{"compound": "F diffusion along the Σ13 (31-40)[0001] symmetric tilt grain boundary in hcp Ru", "method": "DFT-PBEsol", "remark": "the same calculation in r2SCAN missed its lab check", "activation energy for diffusion along [0001] (including any defect formation energy) [eV]": 1.28, "activation energy for diffusion along [5-720] (including any defect formation energy) [eV]": 1.97, "activation energy difference relative to bulk diffusion, along the easiest direction [eV]": -0.64, "activation enthalpy of s·δ·D_gb relative to volume diffusion, lowest-energy direction [eV]": -2.58}